At the optB88-vdW//r2SCAN+rVV10 level, the reaction MoOF3* + H2 → MoHOF2* + HF on amorphous HfO₂ with 6.7 OH per nm² plus the O-MoOF₃* groups left by O-H* + MoOF₄ → O-MoOF₃* + HF (1.19 nm² supercell) (remark: not checked against measurements; one patch of a glass that a learned potential made; the precursor's own reaction is doubtful) shows a final-state energy with products adsorbed, relative to reactants at infinite separation of 0.92 eV, an overall reaction energy, separated reactants to separated products of 1.47 eV and an energy required to desorb the gaseous product of 0.55 eV.